Compound	Space group	Method	Result
Nb2V3W2	#12	r2SCAN	average net Bader charge per Nb atom 0.00 e; average net Bader charge per V atom 0.53 e; average net Bader charge per W atom -0.80 e
PtAuTe4	C2/m	r2SCAN+rVV10	ε″ (interband, 3 eV) 8.1; ε″ (interband, 5 eV) 5.0
Rh6In2C	#123	r2SCAN	modulus of elasticity in shear 81.2 GPa; E 217 GPa; Poisson coefficient 0.33; density ρ 11.1 g/cm³; B 216 GPa; universal anisotropy 0.78
Na2Cu(CO3)2·3H2O	#14	r2SCAN+U+rVV10	minimum hydrogen–oxygen bond distance d_min 0.97 angstrom; minimum carbon–oxygen bond distance d_min 1.25 angstrom; minimum copper–oxygen bond distance d_min 1.95 angstrom; minimum sodium–oxygen bond distance d_min 2.32 angstrom
K3SeF	#221	HSE06	calculated min. direct gap 3.39 eV; calculated band gap with SOC 3.28 eV; calculated direct band gap with SOC 3.28 eV
Sc3RuIn3Ge2	#189	r2SCAN	number of electrons in occupied 3d states per Sc atom 1.8; occupied Sc 3d band centre relative to EF -1.97 eV; number of electrons in occupied 4d states per Ru atom 7.6; occupied Ru 4d band centre relative to EF -1.84 eV; number of electrons in occupied 5s states per In atom 1.0; occupied In 5s band centre relative to EF -6.39 eV
Pr3Sn5	#63	r2SCAN	orbital-resolved DOS at EF for Pr 5d (eV⁻¹ per Pr atom) 0.74; orbital-resolved DOS at EF for Sn 5s (eV⁻¹ per Sn atom) 0.099; orbital-resolved DOS at EF for Sn 5p (eV⁻¹ per Sn atom) 0.42
Sc4Ru5In	#123	r2SCAN	number of electrons in occupied 5p states per In atom 2.1; occupied In 5p band centre relative to EF -3.20 eV
La2Mo3O12	#15	r2SCAN	compression modulus 59 GPa
ScMoAl	#74	r2SCAN	mean Bader atomic volume of scandium 11.9 Å³; mean Bader atomic volume of molybdenum 25.9 Å³; mean Bader atomic volume of aluminum 16.1 Å³
Sc8Ni2Au	#12	r2SCAN	mean Bader atomic volume of scandium 17.0 Å³; mean Bader atomic volume of nickel 28.3 Å³; mean Bader atomic volume of gold 35.9 Å³
Y2CuGa	P4/mmm	r2SCAN	reflectivity at 450 nm 49 %; reflectivity at 550 nm 50 %; reflectivity at 633 nm 55 %; reflectivity at 650 nm 56 %
Ce2Ir3Cu	R-3m	r2SCAN	reflectivity at 450 nm 60 %; reflectivity at 550 nm 60 %; reflectivity at 633 nm 60 %; reflectivity at 650 nm 61 %
U2Ta3Ge4	Pnma	r2SCAN	number of electrons in occupied 4s states per Ge atom 1.2; occupied Ge 4s band centre relative to EF -9.17 eV; number of electrons in occupied 4p states per Ge atom 2.7; occupied Ge 4p band centre relative to EF -3.28 eV
Na4BaBi2	#166	r2SCAN shifted to the HSE06 gap with spin–orbit coupling	calculated excess of the optical onset over the energy gap 0.23 eV; lowest photon energy with direct absorption coefficient α_dir ≥ 10 μm⁻¹ 1.51 eV; optical absorption coefficient for vertical transitions at a wavelength of 589 nm 38 per μm; ideal solar cell efficiency for a 0.5 μm thick absorber with direct absorption only 0.6 %
NbBr5	#2	r2SCAN+rVV10	minimum niobium–bromine bond distance d_min 2.42 angstrom
Zr5Ga3O	P63/mcm	r2SCAN	density of states at the Fermi level 0.54 per eV per atom
ZrTi2GaC	#123	r2SCAN	ε1 at 633 nm 17; ε″(633 nm) 17
C11H18O3	P21	r2SCAN+rVV10 shifted to the HSE06 gap	589 nm refractive index along an indicatrix axis inclined at 15° to a 1.56; nb(589 nm) 1.60; 589 nm refractive index for polarization 12° off the c-axis 1.68
AgUCl6	#12	r2SCAN+rVV10	elastic stiffness C44 5.4 GPa; elastic stiffness C55 12.2 GPa; elastic stiffness C66 6.4 GPa; elastic stiffness C15 -3.9 GPa; elastic stiffness C25 0.6 GPa; elastic stiffness C35 -0.6 GPa
Ba4RhCu2Zn	#187	r2SCAN+rVV10	number of electrons in occupied 3d states per Zn atom 10; occupied Zn 3d band centre relative to EF -7.40 eV
Hg2ZnTe3	#9	r2SCAN+rVV10	electron density-of-states effective mass 0.024 m_e; CB effective density of states at 300 K 9.5e+16 cm⁻³; energy difference between the first and second conduction bands 0.87 eV; hole effective mass 0.50 m_e; valence-band density-of-states effective mass 0.98 m_e; 300 K effective density of valence-band states NV 2.4e+19 cm⁻³
Mg2Co2In	#127	r2SCAN	Néel temperature TN 1010 K; magnetic ordering temperature in the mean-field approximation 1580 K; Weiss temperature 118 K; spin-wave bandwidth 1070 meV; maximum magnon propagation speed 160 km s⁻¹; spin-wave velocity along the slowest direction 130 km s⁻¹
Tl6CdCl8	#225	HSE06	calculated min. direct gap 3.25 eV; calculated band gap with SOC 3.04 eV; calculated direct band gap with SOC 3.04 eV